Calculated properties

HSE06 run on MgCd2Hg2S5 (100) surface [Imm2, no. 44], 6.2 Å film finished: electron affinity = 4.0 eV
TASK run on WSSe [Pmma, no. 51], 2D sheet, 2 layers finished: electron affinity = 3.6 eV
r2SCAN run on Cs2MgI4 (100) surface [I4/mmm, no. 139], 14.5 Å film finished: electron affinity = 2.4 eV
HSE06 run on Mg2Cd3Se2Te3 (010) surface [Imm2, no. 44], 6.7 Å film finished: electron affinity = 3.7 eV
PBEsol run on InGa2AlSe6 (001) surface [C2/c, no. 15], 6.5 Å film finished: electron affinity = 4.5 eV
HSE12+SOC run on Y2PbTe4 (001) surface [C2/m, no. 12], 20.4 Å film finished: electron affinity = 5.0 eV
r2SCAN+D3(BJ) run on TiSn2Pt2Se10 [C2/m, no. 12], 2D sheet, 1 layer finished: electron affinity = 5.4 eV
TM run on PtN2, film, in (001) orientation,, about 12 Å thick, with As for the outermost N finished: electron affinity = 4.4 eV
LDA run on BSe [P-3m1, no. 164], 2D sheet, 3 layers finished: electron affinity = 3.0 eV
HSE06 run on MgBeSe2 (010) surface [Cm, no. 8], 3.8 Å film finished: electron affinity = 2.6 eV
PBEsol run on NbW2AlN4 (11-20) surface [P3m1, no. 156], 4.5 Å film finished: electron affinity = 3.5 eV
HSE06 run on HgZn2Te3 (010) surface [Cc, no. 9], 6.6 Å film finished: electron affinity = 3.5 eV
HISS+SOC run on Cu2CdGeS3Te [Cm], (010) surface, 11.9 Å film finished: electron affinity = 4.1 eV
r2SCAN+D3(BJ) run on Hf2Sn2PtSe10, sheet finished: electron affinity = 4.9 eV
HSE06 run on ordered InP0.75As0.25 (11-20) surface [R3m, no. 160], 6.3 Å film finished: electron affinity = 4.3 eV
PBEsol run on NiBiO4 (110) surface [I41md, no. 109], 4.7 Å film finished: electron affinity = 6.3 eV
LDA run on ordered WS1.5Se0.5 [Cm, no. 8], 2D sheet, 2 layers (remark: doubtful) finished: electron affinity = 4.7 eV
r2SCAN run on LiAlSe2 (110) surface [I-42d, no. 122], 10.3 Å film finished: electron affinity = 3.2 eV
PBEsol run on Rb2In2As2O (010) surface [C2/m, no. 12], 10.7 Å film finished: electron affinity = 3.3 eV
PBEsol run on chalcopyrite CdSiP2 (110) surface, 10.0 Å film finished: electron affinity = 4.5 eV
rev-vdW-DF2 run on SiTe [Cmc21, no. 36], 2D sheet, 1 layer finished: electron affinity = 4.2 eV
HISS run on CsLi2BiBr6 (11-20) surface [R-3, no. 148], 10.4 Å film finished: electron affinity = 3.6 eV
r2SCAN run on ScIn3GaN5 [Imm2], (100) surface, 6.9 Å film (remark: doubtful: the cells may differ in a second way, such as a distortion that only some of them made, so their differences needn't come from the stated change) finished: electron affinity = 4.3 eV
PBEsol run on In6PSb5 (100) surface [C2, no. 5], 6.8 Å film finished: electron affinity = 4.5 eV